DFT results

According to r2SCAN, a Zn atom (bonded to 4 O; 3.18 Å from the defect) at interstitial H (charge -1; as H on metal; nearest metals Zn at 1.6 Å, Zn at 1.8 Å, In at 2.7 Å, Zn at 3.2 Å and Zn at 3.6 Å) in amorphous InGaZnO₄ quenched at 270 K/ps (remark: such values missed their lab check; a learned potential made the glass; the structure isn't a minimum in HSE06; usually not the lowest form at this charge) has a QCC C_Q for Zn-67 of 27.3 MHz and an asymmetry parameter η of the electric field gradient tensor of 0.47.

At the r2SCAN with semicore states level, a Zn atom (bonded to 5 O at 1.97 to 2.33 Å) in a-InGaZnO (In:Ga:Zn = 1:2:1) (defect-free, melt-quenched sample 3) (remark: such values missed their lab check; a learned potential made the glass) shows a QCC C_Q for Zn-67 of 24.3 MHz.

At the LAK on r2SCAN geometries level, a Zn atom (bonded to 4 O; 3.18 Å from the defect) at an O vacancy holding two H (charge +2; as one H on metal and a hydroxyl; the missing O was bonded to 3 In; nearest metals In at 2.0 Å, In at 2.3 Å, In at 2.6 Å, In at 2.9 Å and In at 3.3 Å) in a-InGaZnO (In:Ga:Zn = 5:1:6) (remark: such values missed their lab check; a learned potential made the glass) shows a QCC C_Q for Zn-67 of -10.2 MHz.

At the r2SCAN level, a Zn atom (bonded to 4 O; to 5 O without the defect; 3.29 Å from the defect) at interstitial H (charge -1; as a hydroxyl; nearest metals Ga at 2.4 Å, Ga at 2.6 Å, Zn at 2.6 Å, In at 2.7 Å and In at 2.8 Å) in a-InGaZnO (In:Ga:Zn = 5:1:3) (remark: such values missed their lab check; a learned potential made the glass; it may ionize in a larger cell; metals trap two of the electrons, and in HSE06 such forms are almost never as stable as charge +1; includes a lasting rearrangement of the glass) shows a QCC C_Q for Zn-67 of -15.0 MHz and an asymmetry parameter η of the electric field gradient tensor of 0.17.

At the HSE06 on r2SCAN geometries level, a Zn atom (bonded to 4 O at 1.90 to 2.06 Å) in In-Zn-O in the amorphous phase (In:Zn at. ratio 1:2) (defect-free, melt-quenched sample 1) (remark: such values missed their lab check; a learned potential made the glass; the sign means little, as η is near 1) shows a QCC C_Q for Zn-67 of -20.8 MHz.

According to r2SCAN, a Zn atom (bonded to 4 O; 2.85 Å from the defect) at an O vacancy (charge 0; the missing O was bonded to 1 In and 2 Zn; nearest metals In at 1.8 Å, Zn at 1.8 Å, Zn at 2.2 Å, Zn at 2.8 Å and In at 3.4 Å) in a-InGaZnO (In:Ga:Zn = 1:1:2) (remark: such values missed their lab check; a learned potential made the glass; the sign means little, as η is near 1) has a QCC C_Q for Zn-67 of 11.0 MHz and an asymmetry parameter η of the electric field gradient tensor of 0.97.

According to HSE06 on r2SCAN geometries, a Zn atom (bonded to 4 O; 3.85 Å from the defect) at interstitial H (charge -1; as H on metal; nearest metals In at 1.8 Å, Ga at 2.4 Å, Zn at 2.6 Å, Zn at 2.7 Å and Ga at 3.3 Å) in a-InGaZnO (In:Ga:Zn = 1:1:4) (remark: such values missed their lab check; a learned potential made the glass; usually not the lowest form at this charge) has a QCC C_Q for Zn-67 of -21.3 MHz.

At the r2SCAN level, a Zn atom (bonded to 4 O; 3.84 Å from the defect) at interstitial H (charge -1; as a hydroxyl; nearest metals Zn at 2.3 Å, Zn at 2.4 Å, Ga at 2.4 Å, Zn at 2.7 Å and Zn at 2.9 Å) in a-InGaZnO (In:Ga:Zn = 1:3:6) (remark: such values missed their lab check; a learned potential made the glass; metals trap two of the electrons, and in HSE06 such forms are almost never as stable as charge +1; the sign means little, as η is near 1) shows a QCC C_Q for Zn-67 of -28.4 MHz and an asymmetry parameter η of the electric field gradient tensor of 0.91.

At the HSE06 on r2SCAN geometries level, a Zn atom (bonded to 4 O; 3.37 Å from the defect) at an O vacancy holding one H (charge +1; as H on metal; the missing O was bonded to 3 In and 1 Zn; nearest metals Zn at 1.9 Å, In at 2.2 Å, In at 2.6 Å, In at 2.7 Å and Zn at 2.7 Å) in In-Zn-O in the amorphous phase (In:Zn at. ratio 1:1) (remark: such values missed their lab check; a learned potential made the glass) shows a QCC C_Q for Zn-67 of -29.4 MHz.

According to LAK on r2SCAN geometries, a Zn atom (neighbours O at 1.92, 2.00 and 2.06 Å; H at 1.63 Å; nearest metal Zn at 2.58 Å; 1.63 Å from the defect) at an O vacancy holding one H (charge +1; as H on metal; the missing O was bonded to 4 Zn; nearest metals Zn at 1.9 Å, Zn at 2.0 Å, Zn at 2.0 Å, Zn at 2.8 Å and Zn at 3.1 Å) in In-Zn-O in the amorphous phase (In:Zn at. ratio 1:5) (remark: such values missed their lab check; a learned potential made the glass) has a QCC C_Q for Zn-67 of 18.2 MHz and an asymmetry parameter η of the electric field gradient tensor of 0.32.

At the LAK on r2SCAN geometries level, a Zn atom (neighbours O at 2.00, 2.01 and 2.02 Å; H at 1.67 Å; nearest metal Zn at 2.80 Å; 1.67 Å from the defect) at interstitial H (charge -1; as H on metal; nearest metals Zn at 1.7 Å, Zn at 1.7 Å, Zn at 2.5 Å, Zn at 2.7 Å and Zn at 2.8 Å) in amorphous In-Zn oxide (In:Zn = 1:3) (remark: such values missed their lab check; a learned potential made the glass; usually not the lowest form at this charge) shows a QCC C_Q for Zn-67 of -16.2 MHz and an asymmetry parameter η of the electric field gradient tensor of 0.48.

At the HSE06 on r2SCAN geometries level, a Zn atom (bonded to 4 O; 3.89 Å from the defect) at an O vacancy holding one H (charge -1; as H on metal; the missing O was bonded to 3 In and 1 Ga; nearest metals Ga at 1.6 Å, In at 2.2 Å, In at 2.4 Å, In at 2.5 Å and Ga at 3.4 Å) in amorphous In-Ga-Zn oxide (In:Ga:Zn = 2:1:2) (remark: such values missed their lab check; a learned potential made the glass; it may ionize in a larger cell; metals trap two of the electrons, and in HSE06 such forms are almost never as stable as charge +1; includes a lasting rearrangement of the glass) shows a QCC C_Q for Zn-67 of 26.9 MHz.

At the HSE06 on r2SCAN geometries level, a Zn atom (bonded to 4 O; 3.87 Å from the defect) at interstitial H (charge -1; as a hydroxyl; nearest metals Ga at 2.4 Å, Ga at 2.4 Å, In at 2.6 Å, In at 2.6 Å and Ga at 3.0 Å) in amorphous In-Ga-Zn oxide (In:Ga:Zn = 1:3:2) (remark: such values missed their lab check; a learned potential made the glass; it may ionize in a larger cell; metals trap two of the electrons, and in HSE06 such forms are almost never as stable as charge +1) shows a QCC C_Q for Zn-67 of -23.8 MHz.

At the HSE06 on r2SCAN geometries level, a Zn atom (bonded to 3 O and 1 H; to 4 O without the defect; 1.66 Å from the defect) at an O vacancy holding one H (charge -1; as H on metal; the missing O was bonded to 2 Ga and 2 Zn; nearest metals Ga at 1.3 Å, Zn at 1.8 Å, Zn at 2.1 Å, Zn at 3.2 Å and Zn at 3.4 Å) in Ga-Zn-O in the amorphous phase (Ga:Zn at. ratio 1:1) (remark: such values missed their lab check; a learned potential made the glass; metals trap two of the electrons, and in HSE06 such forms are almost never as stable as charge +1) shows a QCC C_Q for Zn-67 of 25.6 MHz.